According to r2SCAN, FePd7 in I4/mmm has a theoretical density of 11.34 g/cc, an E_hull (compound itself excluded from the hull) of 5 meV per atom, a cohesive energy of the solid of 4.28 eV atom⁻¹ and a DOS at the Fermi level of 0.73 per eV per atom.

At the r2SCAN level, Mo12Mg7Rb2O32 in P3m1 shows a theoretical density of 5.23 g/cc, an E_hull (compound itself excluded from the hull) of 39 meV per atom, a cohesive energy of the solid of 5.59 eV atom⁻¹ and a DOS at the Fermi level of 0.30 per eV per atom.

At the r2SCAN level, ordered Ba0.5Sr0.5Cu2Te2 in P21/m shows a theoretical density of 6.51 g/cc, an E_hull (compound itself excluded from the hull) of 48 meV per atom and a cohesive energy of the solid of 3.68 eV atom⁻¹.

According to r2SCAN, RuZr3Ba24O31S in Cm has a theoretical density of 5.48 g/cc and a cohesive energy of the solid of 5.52 eV atom⁻¹.

According to r2SCAN, MoAl2O6 in P42/mnm has a theoretical density of 4.73 g/cc, an E_hull (compound itself excluded from the hull) of 60 meV per atom and a cohesive energy of the solid of 6.03 eV atom⁻¹.

According to r²SCAN+rVV10, Ga5As3S3 in Pna21 has a theoretical density of 4.49 g/cc, an E_hull (compound itself excluded from the hull) of 24 meV per atom and a cohesive energy of the solid of 3.64 eV atom⁻¹.

At the r²SCAN+U+rVV10 level, Li2Mo2O7 in P-1 shows a theoretical density of 4.23 g/cc and an E_hull (compound itself excluded from the hull) of 54 meV per atom.

At the r2SCAN level, Nd3SbSe3 in R3c shows a theoretical density of 6.96 g/cc and an E_hull (compound itself excluded from the hull) of 45 meV per atom.